Computed values

Calculations on Co5AlCu (space group I4mm) (+1.6% biaxial strain in the (001) plane) with r2SCAN meta-GGA yield a density of states within about 0.2 eV of the Fermi energy of 0.604 states/eV per atom, an electron spin polarization in an energy window around E<sub>F</sub> of -54.43 % and a largest local spin magnetic moment μ<sub>spin</sub> of 1.920 Bohr magnetons.
With HSE06 hybrid DFT, we obtain for Ru2RhNiAl4 (space group P4mm) (remark: doubtful) a density of states within about 0.2 eV of the Fermi energy of 0.247 states/eV per atom.
With mBEEF, we obtain for NiCu4Al5 (space group P3m1) a density of states within about 0.2 eV of the Fermi energy of 0.358 states/eV per atom.
Calculations on Cd<sub>2</sub>Cu<sub>2</sub>PAs (space group #187) with r2SCAN meta-GGA yield a density of states within about 0.2 eV of the Fermi energy of 0.266 states/eV per atom.
Calculations on Ru<sub>4</sub>Pt (space group #71) with MS-B86bl yield a density of states within about 0.2 eV of the Fermi energy of 0.819 states/eV per atom.
With DFT (PBEsol), we obtain for SrAuAl<sub>2</sub>Ge (space group #107) (external pressure of 1 GPa) a density of states within about 0.2 eV of the Fermi energy of 0.248 states/eV per atom.
With r²SCAN+rVV10, we obtain for W<sub>6</sub>NiGa (space group #200) a density of states within about 0.2 eV of the Fermi energy of 0.521 states/eV per atom.
With DFT-LDA, we obtain for NbPd<sub>2</sub> (space group #71) a density of states within about 0.2 eV of the Fermi energy of 0.592 states/eV per atom and a mean magnitude of the group velocity on the Fermi surface of 5.719 10⁵ m/s.
With SOGGA, we obtain for RuPd<sub>5</sub> (space group #12) (-1.6% uniaxial strain parallel to [100]) a density of states within about 0.2 eV of the Fermi energy of 1.554 states/eV per atom, a total energy per atom referenced to zero strain of 2.935 meV atom⁻¹ and a longitudinal stress in uniaxial tension (+) or compression (−) of -4.169 GPa.
Calculations on NbPtSe2Te2 (space group P-3m1) with DFT-LDA yield a density of states within about 0.2 eV of the Fermi energy of 0.481 states/eV per atom.
Calculations on Ta7Cr (space group R-3m) with revTPSS yield a density of states within about 0.2 eV of the Fermi energy of 1.228 states/eV per atom.
Calculations on Ti<sub>4</sub>CuNi (space group #123) with DFT (PBEsol) yield a density of states within about 0.2 eV of the Fermi energy of 0.626 states/eV per atom, a Hill shear modulus of 61.47 GPa, a Young's modulus (Voigt–Reuss–Hill average) of 161.5 GPa, a C11 of 233.1 GPa, a C12 of 82.46 GPa and a C13 of 124.8 GPa.
Calculations on PtAgCuAl (space group Pmmm) (-0.8% biaxial strain in the (001) plane) with DFT (PBEsol) yield a density of states within about 0.2 eV of the Fermi energy of 0.366 states/eV per atom, a mean magnitude of the group velocity on the Fermi surface of 7.196 10⁵ m/s, a total energy per atom referenced to zero strain of 1.393 meV atom⁻¹ and an average of the two in-plane principal stresses (tension taken as positive) of -1.992 GPa.
Calculations on Fe<sub>2</sub>MnNi (space group #225) (lattice parameters set to Fe<sub>2</sub>MnPt values) with DFT-LDA yield a density of states within about 0.2 eV of the Fermi energy of 1.531 states/eV per atom, a mean magnitude of the group velocity on the Fermi surface of 1.484 10⁵ m/s, an electron spin polarization in an energy window around E<sub>F</sub> of -26.78 % and a largest local spin magnetic moment μ<sub>spin</sub> of 2.686 Bohr magnetons.
Calculations on AgNiS<sub>2</sub> (space group #194) (+0.75% (0001) biaxial strain) with r2SCAN meta-GGA yield a density of states within about 0.2 eV of the Fermi energy of 0.670 states/eV per atom, a total energy per atom referenced to zero strain of 0.813 meV atom⁻¹ and an average of the two in-plane principal stresses (tension taken as positive) of 1.086 GPa.
With r2SCAN meta-GGA, we obtain for Ba<sub>2</sub>CuO<sub>3</sub> (space group #71) (-2.4% uniaxial strain parallel to [010]) a density of states within about 0.2 eV of the Fermi energy of 0.117 states/eV per atom, a total energy per atom referenced to zero strain of 4.083 meV atom⁻¹ and a longitudinal stress in uniaxial tension (+) or compression (−) of -3.057 GPa.
Calculations on Rb3CrTe4 (space group I-43m) (-1.5% biaxial strain in the (001) plane) with r²SCAN+rVV10 yield a density of states within about 0.2 eV of the Fermi energy of 0.625 states/eV per atom, an electron spin polarization in an energy window around E<sub>F</sub> of 98.11 % and a largest local spin magnetic moment μ<sub>spin</sub> of 2.391 Bohr magnetons.
Calculations on Ni<sub>3</sub>P<sub>2</sub> (space group #127) (external pressure of 6 GPa) with HSE06 hybrid DFT yield a density of states within about 0.2 eV of the Fermi energy of 0.172 states/eV per atom.
As measured, unstrained Fe3Pt (Cu3Au type, Pm-3m) has an ordered moment of 2.7 μB (for Fe, 4.2 K, atomically ordered). Calculations on L12 Fe<sub>3</sub>Pt (space group #221) (+1% (111) biaxial strain) with DFT (PBEsol) yield a density of states within about 0.2 eV of the Fermi energy of 1.110 states/eV per atom, a mean magnitude of the group velocity on the Fermi surface of 3.141 10⁵ m/s, an electron spin polarization in an energy window around E<sub>F</sub> of -51.32 %, a largest local spin magnetic moment μ<sub>spin</sub> of 2.717 Bohr magnetons, a total energy per atom referenced to zero strain of 2.150 meV atom⁻¹ and an average of the two in-plane principal stresses (tension taken as positive) of 3.164 GPa.
Calculations on CrAs<sub>2</sub>Se<sub>6</sub> (space group #146) (lattice parameters set to CrP<sub>2</sub>Se<sub>6</sub> values) with r²SCAN+rVV10 yield a density of states within about 0.2 eV of the Fermi energy of 0.619 states/eV per atom, an electron spin polarization in an energy window around E<sub>F</sub> of 54.18 % and a largest local spin magnetic moment μ<sub>spin</sub> of 2.962 Bohr magnetons.
With PBEsol+SOC, we obtain for LaScP<sub>2</sub> (space group #166) a density of states within about 0.2 eV of the Fermi energy of 0.147 states/eV per atom.
With MS-B86bl, we obtain for Li<sub>8</sub>Cu (space group #12) a density of states within about 0.2 eV of the Fermi energy of 0.415 states/eV per atom.
Calculations on HfMoNb (space group P3m1) with HSE06 hybrid DFT yield a density of states within about 0.2 eV of the Fermi energy of 0.652 states/eV per atom and a mean magnitude of the group velocity on the Fermi surface of 5.252 10⁵ m/s.
Calculations on TiCo<sub>2</sub>Zn<sub>3</sub> (space group #65) (lattice parameters set to MnCo<sub>2</sub>Zn<sub>3</sub> values) with r2SCAN meta-GGA yield a density of states within about 0.2 eV of the Fermi energy of 0.749 states/eV per atom.